DFT results

Calculations on the band of the bend of OH bonded to Si (mixed with the Si-O stretch of OH bonded to Si; 2 modes per cell) at the reacting site after the step O-H* + SiH3(NiPr2) → O-SiH3* + HNiPr2 on alpha-cristobalite SiO$_{2}$ (101) surface carrying 4.9 × 10¹⁴ single silanols/cm² (simulation cell of 1.6 nm²) with r²SCAN+rVV10 (remark: the product may have lower forms) yield a share of the named motion in the band of 64 %.